According to HSE06 on r2SCAN geometries, an O atom (bonded to 4 In; 3.46 Å from the defect) at interstitial H (charge -1; as a hydroxyl; nearest metals Zn at 2.4 Å, In at 2.5 Å, Zn at 2.7 Å, In at 2.8 Å and In at 3.0 Å) in a-In–Ga–Zn–O with cation ratio In:Ga:Zn = 4:1:1 (remark: such values missed their lab check; a learned potential made the glass; it may ionize in a larger cell; metals trap two of the electrons, and in HSE06 such forms are almost never as stable as charge +1; the sign means little, as η is near 1) has a ¹⁷O quadrupolar coupling constant C_Q of -1.87 MHz.